We ran PBE on Bi$_{4}$Ge$_{3}$O$_{14}$Sn (R$\bar{3}$m) and found that its volume is 13 Å³ per atom.
When In3GaSe2S2 (P3m1) is calculated with LDA, the volume is 26 Å³ per atom.